Simulation summary

According to PBEsol, Al$_{5}$Cu$_{2}$Ni (space group Pmm2, No. 25) has a mass density of 4.857 g/cm^3, a mean nearest-neighbour (NN) spacing of 2.521 Å, an a-axis lattice constant of 2.817 Å, a b-axis length of 3.643 Å, a lattice parameter c of 10.68 Å and a mean distance between the copper site and the 12 closest atoms of 2.674 Å.

According to PBE, TiNiF$_{6}$ (space group Fm$\bar{3}$m, No. 225) has a mass density of 3.109 g/cm^3, a mean nearest-neighbour (NN) spacing of 1.903 Å, an a-axis lattice constant of 7.781 Å and a mean distance between the titanium site and the 6 closest atoms of 1.888 Å.

According to PBE, WMoZr$_{2}$Si$_{8}$ (space group C222, No. 21) has a mass density of 6.286 g/cm^3, a mean nearest-neighbour (NN) spacing of 2.560 Å, an a-axis lattice constant of 8.609 Å, a b-axis length of 8.689 Å, a lattice parameter c of 4.852 Å and a mean distance between the zirconium site and the 14 closest atoms of 2.908 Å.

At the PBEsol level, Os$_{2}$RbO$_{6}$ β-pyrochlore (-1.5% biaxial strain in the (001) plane) shows a mass density of 7.276 g/cm^3, a mean nearest-neighbour (NN) spacing of 2.034 Å, a min. O–1NN distance of 1.896 Å, a maximum distance from O to its first-shell neighbors of 1.910 Å and a strain perpendicular to the (001) plane of 1.226 %.

According to PBE, Cd$_{2}$Sn$_{2}$Se$_{3}$Te (space group Pmmm, No. 47) has a mass density of 6.361 g/cm^3, a mean nearest-neighbour (NN) spacing of 2.949 Å, an a-axis lattice constant of 4.250 Å, a b-axis length of 5.937 Å, a lattice parameter c of 8.555 Å and a mean distance between the cadmium site and the 6 closest atoms of 3.000 Å.

At the PBE level, AlPd$_{3}$Pb$_{2}$ (space group R$\bar{3}$m, No. 166) shows a mass density of 10.88 g/cm^3, a mean nearest-neighbour (NN) spacing of 2.756 Å, an a-axis lattice constant of 5.728 Å, a lattice parameter c of 12.26 Å and a mean distance between the aluminum site and the 6 closest atoms of 2.628 Å.

At the PBE level, Hf3Zr3SiN7 (space group I4mm) shows a mass density of 9.539 g/cm^3, a mean nearest-neighbour (NN) spacing of 2.181 Å, an a-axis lattice constant of 3.208 Å, a lattice parameter c of 31.64 Å and a mean distance between the silicon site and the 6 closest atoms of 2.180 Å.

According to PBEsol, AlInN$_{2}$ (space group Cm, No. 8) has a mass density of 5.510 g/cm^3, a mean nearest-neighbour (NN) spacing of 1.959 Å, an a-axis lattice constant of 12.12 Å, a b-axis length of 3.307 Å, a lattice parameter c of 5.770 Å and a β (conventional cell) of 117.8 °.